DFT results

(100) tetragonal AlGaHf surface (P4/nmm), 7.7 Å film by GGA-PBEsol -> surface energy σ 1.8 J m⁻²
tetragonal yttrium orthoniobate (I41/a) by r²SCAN -> heat of formation -3.5 eV/atom
(110) tetragonal Rh4RuHf5 surface (P4/mmm), 9.3 Å film by r²SCAN -> surface energy σ 1.7 J m⁻²
tetragonal GaIn4As5 (I-4m2) by MACE-MPA-0 (machine-learned potential) -> mean atomic volume 29 Å^3/atom
tetragonal GaPt2Ti2Sb (I-42d) by r²SCAN (remark: doubtful) -> electron effective mass 0.65 m₀
Cr3Si-type PtNb3, point defect Mg(Pt), 1 in 8 by optB88-vdW -> electronic DOS in a window of about ±0.4 eV centered on the Fermi energy 1.038 states/eV per atom
monoclinic Bi2Li2SrBaTe6 (Pm) by HSE03 -> calculated electronic band gap 1.6 eV
(101) tetragonal MnYGe surface (P4/nmm), 10.3 Å film by r²SCAN (remark: doubtful) -> WF 4.3 eV
tetragonal Bi2Zn2Ba (I4/mmm) by HSE (remark: doubtful: it includes the strain energy of another functional's geometry) -> heat of formation -0.5 eV/atom
(11-20) trigonal B3P2As surface (P3m1), 6.5 Å film by SCAN+rVV10 -> calculated direct band gap 0.974 eV
trigonal TiHfN (P3m1) by PET-OMat-S (machine-learned potential) -> min. optical phonon freq. at Γ (imag. as negative) 159.7 cm^-1
PtCu6Zn (P4/mmm), neutral Pt-on-Cu antisite (site 1 of 2), 32-atom cell by GGA-PBEsol -> electronic DOS in a window of about ±0.4 eV centered on the Fermi energy 0.307 states/eV per atom
(010) orthorhombic NbYN2 surface (Pnma), 8.1 Å film by vdW-DF3-opt1 -> electronic DOS in a window of about ±0.2 eV centered on the Fermi energy 0.418 states/eV per atom
(0001) rhombohedral Al2Nb2Ti3 surface (R-3m), 6.7 Å film by AM05 -> calculated electronic band gap 0.0 eV
tetragonal Ti4BTe2 (I4/m), point defect B(i) (q = 0), 28-atom cell, from the pure elements by r2SCAN+SOC (remark: doubtful: it includes the strain energy of another functional's geometry) -> defect formation energy 0.0 eV
tetragonal In2ZnAg9 (P4/mmm) by r2SCAN+rVV10 -> electronic DOS in a window of about ±0.4 eV centered on the Fermi energy 0.274 states/eV per atom